First-principles data

In2Sc4BN7 (space group Imm2)
functional: DFT (PBE)
ρ_calc: 5.299 g/cm³
mean nearest-neighbour distance: 2.095 angstrom
lattice parameter a: 3.167 angstrom
unit cell dimension b: 4.468 angstrom
lattice constant c: 22.96 angstrom
B-site bond length averaged over the 6 nearest neighbours: 2.267 angstrom